Formula  Space group  System  Method  Remark  Result
Ti3WRu4 intermetallic  R-3m  (11-20) slab, 4.3 Å thin film  DFT (r2SCAN)  -  density of states within about 0.2 eV of the Fermi energy 0.746 states/eV per atom
Mg3Ag4Al intermetallic  R-3m  -  DFT (r2SCAN)  -  lattice parameter along the a axis 4.612 Å; lattice constant c 22.66 Å
scandium aluminate perovskite  -  S_{O} (site 2 of 2), 1/24 substitution  hybrid DFT (HSE06)  -  computed widest DOS gap near the Fermi level E_F 5.719 eV; computed HOMO-LUMO gap 5.719 eV
β-silicon nitride  P63/m  Rh_{Si}, 1/18 substitution  MACE-MPA-0 (machine-learned potential)  -  ΔE_sub 7.96 eV
FePtPdNi5 intermetallic  Amm2  Zn_{Pt}, 1/4 substitution  DFT (PBEsol)  -  density of states within about 0.4 eV of the Fermi energy 1.128 states/eV per atom; total magnetic moment per cell 25.38 μ_B; max. atomic spin moment m_s 2.998 μ_B
Pt2AgTe3 (platinum silver telluride)  P-3m1  (0001) slab, 5.2 Å thin film  r²SCAN+SOC  -  electron affinity 4.19 eV
CaCu2Ge  P63/mmc  -  DFT (r2SCAN)  -  density of states within about 0.2 eV of the Fermi energy 0.350 states/eV per atom
Ca2MgNi4Sb3 (calcium magnesium nickel antimonide)  P-4m2  Va_{Sb}^0 (5-fold site), 30 atoms per supercell, pure elements as reference  r²SCAN+rVV10  doubtful: it includes the strain energy of another functional's geometry  ΔE_f 3.14 eV
ordered In0.8Al0.2Sb  I-4m2  -  DFT (PBEsol)  -  volume 33.5 Å3/atom
Ta2W3 intermetallic  R-3m  Va_{W}^0 (next to 6 Ta and 2 W), 35-atom supercell  DFT (r2SCAN)  -  density of states within about 0.4 eV of the Fermi energy 0.512 states/eV per atom
Zr3Au2Al  I41/amd  neutral Al-on-Au antisite, 48-atom cell  DFT (r2SCAN)  -  average nearest-neighbor outward relaxation at the defect site -0.034 Å; largest host-atom relaxation distance 0.118 Å
YB2C  Pbam  (100) slab, 10.0 Å thin film  hybrid DFT (HSE06)  -  workfunction 2.98 eV
SrScIn  -  (100) film, about 7 Å thick (on the ordered crystal's own axes), with Mg for the outermost In  DFT-LDA  -  density of states within about 0.2 eV of the Fermi energy 1.405 states/eV per atom
PtNi3Si4  P21/m  (010) surface, 8.5 Å film  DFT-LDA  -  workfunction 4.84 eV
Mg2Zr4In9Pb  Cm  close pair  r²SCAN+SOC  doubtful: it includes the strain energy of another functional's geometry  pairwise interaction energy ΔE_int (positive = repulsive) -0.048 eV
U2Ni12P7  P-6  -  hybrid DFT (HSE06)  -  density of states within about 0.4 eV of the Fermi energy 0.397 states/eV per atom; near-E_F spin polarization -0.80 %; max. atomic spin moment m_s 2.003 μ_B
TiNi2Al intermetallic  Fm-3m  -  hybrid DFT (HSE06)  -  density of states within about 0.4 eV of the Fermi energy 0.545 states/eV per atom
Sn5PbO8 (tin lead oxide)  P-1  -  DFT-LDA  -  hole eff. mass (directional harmonic avg.) 1.022 m₀
Pt2Pd2Ni5 intermetallic  C2/m  (100) slab, 10.4 Å thin film  HISS  doubtful: the cells may be in different spin or electronic states, so their differences needn't come from the stated change  density of states within about 0.2 eV of the Fermi energy 0.260 states/eV per atom; near-E_F spin polarization -17.44 %; max. atomic spin moment m_s 1.385 μ_B
Pd2B (palladium boride)  Pnnm  Mo_{Pd}, 1/16 substitution  DFT (r2SCAN)  -  lattice parameter along the a axis 4.780 Å; lattice parameter b 5.060 Å; lattice constant c 3.161 Å; mean dopant–neighbour distance over the 3 closest atoms 2.139 Å; ΔV/V (per-atom volumes) 0.397 %
GaSiO3  P-31m  -  hybrid DFT (HSE06)  -  effective mass of electrons 0.40 m₀
Co4PdNi intermetallic  Amm2  (110) slab, 4.3 Å thin film  DFT (PBEsol)  -  workfunction 4.74 eV
Sc6GeSe2S3  C2/m  -  SOGGA11  -  density of states within about 0.4 eV of the Fermi energy 0.458 states/eV per atom
SrCa3Zr4O12 (strontium calcium zirconium oxide)  Pm  -  DFT (PBEsol)  -  effective mass of electrons 0.81 m₀